DFT results

CrNb3Zr2N6 in P3m1; PBEsol; average DOS within approximately ±0.4 eV of the Fermi level 0.413 states/eV per atom; spin polarization P close to the Fermi level -4.63 %; largest atomic spin magnetic moment 1.895 μ_B
PbBa4Br10 in I4/m; HSE06; volume per atom 37.3 Å³ per atom
TiZr2SrBa2O9 in P-3m1, lattice fixed to that of Ba2SrZr2PbO9; GW (G0W0@r2SCAN); calculated E_gap 4.03 eV
TcRb3O4 in I-42m, +2% strain along [100], no Poisson relaxation; HSE06; calculated E_g (direct) 2.561 eV; strain energy E_s 1.431 meV atom⁻¹; uniaxial stress (+ tensile, − compressive) 1.245 GPa
PbAg2BaSSe3 in Cm, lattice fixed to that of BaAg2GeSSe3; r²SCAN; R(589 nm) 18.23 %; n(589 nm) 2.260; extinction coefficient k at 589 nm 0.653; n(193 nm) 1.748; extinction coefficient k at 193 nm 1.794
GdKSSe in R3m; HSE06; largest atomic spin magnetic moment 6.867 μ_B
Ti2AuAl in I4/mmm; PBEsol; volume per atom 15.8 Å³ per atom
RuNb5 in P4/mmm, under biaxial strain of -1% in the (001) plane; PBEsol; average DOS within approximately ±0.2 eV of the Fermi level 0.712 states/eV per atom; strain energy E_s 4.355 meV atom⁻¹; mean in-plane stress (negative in compression) -3.723 GPa
NaBrF2 in R-3m, pressurized to 5 GPa; PBEsol; calculated E_g (direct) 1.101 eV
ZnHgMg2S4 in R3m; MACE-MPA-0 (machine-learned potential); lowest zone-centre optic mode frequency (negative when imaginary) 35.38 cm⁻¹
CoRhCaP2 in I-4m2; r²SCAN; volume per atom 15.0 Å³ per atom
CuAgAl2S2Te2 in C2, P1 order with 50% unlike pairs; r²SCAN (remark: doubtful); orientationally averaged effective hole mass (harmonic average) 0.586 m₀
COSe in R3m; HSE06+BSE; binding energy of the first direct exciton 3.764 eV; lowest bright exciton energy 4.027 eV
Ti4Te3SeH4I4 in R3m; SCAN+rVV10; orientationally averaged effective hole mass (harmonic average) 0.840 m₀
CdInGaGeN4 in I-4, -3% uniaxial strain along [100], other dimensions held; MS0; orientationally averaged effective hole mass (harmonic average) 0.271 m₀; strain energy E_s 9.950 meV atom⁻¹; uniaxial stress (+ tensile, − compressive) -7.270 GPa
Mo4Ta in C2/m; MACE-MPA-0 (machine-learned potential); ΔH_f -0.08 eV/atom
Ti (titanium) in R-3m, uniaxial strain ∥ [1-100]: +0.8%; PBEsol; average DOS within approximately ±0.2 eV of the Fermi level 1.242 states/eV per atom; ⟨v_F⟩ 2.754 10⁵ m/s; strain energy E_s 0.260 meV atom⁻¹; uniaxial stress (+ tensile, − compressive) 0.806 GPa
Ca2Cs4Cl4IBr3 in Amm2; r²SCAN; volume per atom 38.8 Å³ per atom
Bi2AuAgSr2 in P-4m2; LDA (remark: doubtful: it includes the strain energy of another functional's geometry); ΔH_f -0.65 eV/atom
C10H12N4O5Te in P1; rVV10; ΔH_f -0.37 eV/atom
CuAu I, under biaxial strain of -1.5% in the (100) plane; r²SCAN; average DOS within approximately ±0.2 eV of the Fermi level 0.285 states/eV per atom; ⟨v_F⟩ 11.83 10⁵ m/s; strain energy E_s 2.762 meV atom⁻¹; mean in-plane stress (negative in compression) -1.546 GPa
PtAg3 in Pm-3m, at 8 GPa; TPSS; volume per atom 15.7 Å³ per atom
kesterite ZnAg2SiS4, under biaxial strain of -3% in the (001) plane; r2SCANh; calculated E_gap 2.80 eV [observed: unstrained ZnAg2SiS4 (Pc): optical gap = 3.28 eV]
Fe2NbSr3S9 in P-3m1; r²SCAN (remark: doubtful); ΔH_f -1.21 eV/atom